Simulation summary

We ran HSE06 hybrid DFT on GeSi3C3Sn (space group Pmm2, orthorhombic) (remark: doubtful: it includes the strain energy of another functional's geometry) and found that its energy of formation is 0.2 eV/atom.

We ran optB88-vdW on WPtCu (space group P-6m2) and found that its energy of formation is 0.0 eV/atom.

We ran r²SCAN+rVV10+SOC on SrPb4Se4S (space group Immm, orthorhombic) and found that its energy of formation is -0.9 eV/atom.

When AgTi2As3 (space group P-4m2, tetragonal) is calculated with HSE06 hybrid DFT, the energy of formation is -0.5 eV/atom.

When Mo7Ir (space group Pm-3, cubic) is calculated with HSE06 hybrid DFT (remark: doubtful: it includes the strain energy of another functional's geometry), the energy of formation is 0.0 eV/atom.

When NaVNiAs2 (space group I-4m2) is calculated with MACE-MPA-0 (machine-learned potential), the energy of formation is -0.4 eV/atom.

When In2CuO4 (space group P4/ncc) is calculated with SevenNet-0 (machine-learned potential) (remark: not the ground state), the energy of formation is -1.2 eV/atom.

When MoWB (space group Cmcm, orthorhombic) is calculated with optB86b-vdW, the energy of formation is -0.3 eV/atom.

When ZnIn2SnP4 (space group I-42m) is calculated with PBEsol+D3(BJ), the energy of formation is -0.1 eV/atom.

When LaYPtPd (space group F-43m, cubic) is calculated with SCAN, the energy of formation is -1.1 eV/atom.

When ScInY2N4 (space group C2/m, monoclinic) is calculated with DFT (PBEsol), the energy of formation is -1.4 eV/atom.

When V2Pt3Zn (space group P4/mmm, tetragonal) is calculated with DFT-LDA, the energy of formation is -0.6 eV/atom.

We ran optB88-vdW on Ca3ZnAl3Cd2 (space group P-62m, hexagonal) (remark: doubtful: it includes the strain energy of another functional's geometry) and found that its energy of formation is -0.3 eV/atom.

We ran BLYP on YNi2Ge (space group R-3m, rhombohedral) and found that its energy of formation is -0.5 eV/atom.

We ran r2SCAN meta-GGA on Ca3Cd2Al (space group P4/mmm) and found that its energy of formation is -0.3 eV/atom.

We ran HSE06 hybrid DFT on CoPtSe4 (space group P2/m, monoclinic) (remark: doubtful: it includes the strain energy of another functional's geometry) and found that its energy of formation is -0.4 eV/atom.

When Sc2Y3AlN6 (space group Cmmm, orthorhombic) is calculated with r2SCAN meta-GGA, the energy of formation is -1.8 eV/atom.

We ran PET-OMat-S (machine-learned potential) on ordered Hf0.5Ti1.5Ge (space group Fmm2, orthorhombic) and found that its energy of formation is -0.6 eV/atom.

When LaPd2Ga (space group R-3m) is calculated with TM, the energy of formation is -0.8 eV/atom.

We ran PET-OMat-S (machine-learned potential) on Ag4SnIn (space group P4/mmm, tetragonal) and found that its energy of formation is 0.0 eV/atom.

We ran DFT (PBEsol) on MgGe2S2Se (space group I4/mmm, tetragonal) and found that its energy of formation is -0.6 eV/atom.

We ran SevenNet-l3i5 (machine-learned potential) on NiCu (space group Amm2, orthorhombic) and found that its energy of formation is 0.0 eV/atom.

We ran r2SCAN meta-GGA on Ba4Zn4SiGePb2 (space group Imm2) and found that its energy of formation is -0.5 eV/atom.

We ran DFT-LDA on Zr2Ge (space group I4/mcm, tetragonal) and found that its energy of formation is -0.8 eV/atom.

We ran HSE06 hybrid DFT on Na2CuNbS4 (space group I-42m) and found that its energy of formation is -1.0 eV/atom.

When Au5ZnAl2 (space group Cmmm, orthorhombic) is calculated with rSCAN (remark: doubtful: it includes the strain energy of another functional's geometry), the energy of formation is -0.2 eV/atom.

We ran HSE06 hybrid DFT on chalcopyrite copper indium telluride and found that its energy of formation is -0.4 eV/atom. In experiments on it, the formation enthalpy is -107.1 kJ/mol.

When Sr2AgAuNi2Si4 (space group C222, orthorhombic) is calculated with DFT (PBEsol), the energy of formation is -0.5 eV/atom.

We ran DFT-LDA on PdAl2 (space group Fm-3m, cubic) and found that its energy of formation is -0.7 eV/atom.

We ran DFT-LDA on KNaTeBr6 (space group P312, trigonal) (remark: doubtful: it includes the strain energy of another functional's geometry) and found that its energy of formation is -1.2 eV/atom.

When In2Al5P3Bi4 (space group R3m, rhombohedral) is calculated with r²SCAN+D3(BJ), the energy of formation is -0.1 eV/atom.

When Mg6CdZnS8 (space group P4/mmm, tetragonal) is calculated with MACE-MPA-0 (machine-learned potential), the energy of formation is -1.2 eV/atom.